Simulation summary

compound; symmetry; case; method; remark; isotropic ⁴³Ca hyperfine coupling a [MHz]; axial ⁴³Ca hyperfine coupling b (A∥ = a + 2b) [MHz]
α-Al2O3; R-3c; Ca on Al's site next to interstitial Cu, charge -1, spin 1/2, about C3 symmetry, nucleus: Ca with 9 O at 2.04 to 2.80 Å, part of the defect, 2.7 Å from the atom with the most spin; r²SCAN on HSE06 geometries; "this charge is never the stable one; the isotropic part lacks core polarization"; -1.41; -0.07